Formula	Space group	Functional	Remark	Result
C2MoN4Ti5	R3m, No. 160	DFT (r2SCAN)	-	net moment 0.00 μB/atom
AgGa3Y4	P21/m, No. 11	DFT (r2SCAN)	-	volume 24.2 Å³/atom
BiO2Sc	P-1, No. 2	r²SCAN+rVV10	-	volume 18.7 Å³/atom
BeFeS2	R3m, No. 160	DFT (r2SCAN)	-	volume 16.6 Å³/atom
Y2Cr2S5	Pbca	r²SCAN+rVV10	-	density 4.12 g/cm³; energy above competing phases 29 meV/atom; cohesive energy 5.23 eV/atom
WRuIr2Pt	C2/m	DFT (r2SCAN)	-	energy of formation -0.24 eV/atom
3R-NbSe2	R3m	r²SCAN+rVV10	the magnetic order is undecided	largest atomic moment 0.54 μB; magnetisation 0.15 T; size of the spin polarisation at Fermi level 70 %; lead of parallel spins over the best other order 1 meV per magnetic atom
AgCrO4V	P-1, No. 2	r²SCAN+U	-	energy of formation -1.98 eV/atom
Al4Si3	R3	DFT (r2SCAN)	-	energy of formation 0.26 eV/atom
MnN5Y4	C2/m, No. 12	DFT (r2SCAN)	-	energy above competing phases 4 meV/atom
FeInO3	Pna21, No. 33	DFT (r2SCAN)	-	net moment 0.00 μB/atom
ScIn5O4	P2/m	DFT (r2SCAN)	-	net moment 0.00 μB/atom
Fe2IrO6	P-31m	r²SCAN+U	-	energy of formation -1.23 eV/atom
BeClCuS	R3m, No. 160	hybrid DFT (HSE06)	-	calculated band gap 4.15 eV
ErFe4Si2	Pnnm	DFT (r2SCAN)	-	bulk modulus 141 GPa
AsB4Ba3C4Fe2P	Aea2, No. 41	DFT (r2SCAN)	-	bulk modulus 100 GPa